* Nb$_{10}$Sn$_7$ (P-31m, no. 162): HSE06 hybrid DFT bulk modulus 128 GPa
* Ge$_3$MoZr$_4$ (I4/mcm, no. 140): DFT (PBEsol) bulk modulus 152 GPa
* RhPdIn2 (P4/mmm), started as P4/mmm (form 2): r2SCAN meta-GGA bulk modulus 150 GPa
* Zr3RhFe2Al3 (P-62m): DFT (PBEsol) bulk modulus 155 GPa
* Be2HgZn2Se5 (R3m): SevenNet-l3i5 (machine-learned potential) bulk modulus 55 GPa
* ordered In$_{0.75}$Ga$_{0.25}$P (I-42m, no. 121): DFT (PBEsol) bulk modulus 71 GPa
* CaO$_6$SeZr (P312, no. 149): DFT (PBEsol) bulk modulus 105 GPa
* VCu6In (P4/mmm): r2SCAN meta-GGA (remark: not the ground state) bulk modulus 136 GPa